Calculated properties

compound	case	theory	shortest bond length from In to the ligand's phosphoryl O [Å]	longest bond length from In to the ligand's phosphoryl O [Å]	d(In–OH) [Å]	shortest In–OH2 bond length [Å]	longest In–water bond distance [Å]
[In(HP2O7)(OH)(H2O)3]⁻(aq)	octahedral, singlet, ligand bound by 2 phosphoryl O, protonated at phosphoryl O; ligand, in any protonation state: pyrophosphate	B3LYP-D4/C-PCM with no outer waters	2.160	2.197	2.058	2.250	2.285
[In(C2H5O7P2)(OH)(H2O)3]⁻(aq)	octahedral, singlet, ligand bound by 2 phosphoryl O, protonated at alcohol O and phosphoryl O; ligand, in any protonation state: 1-hydroxyethane-1,1-diphosphonate	B3LYP-D4/C-PCM with no outer waters	2.137	2.201	2.060	2.255	2.290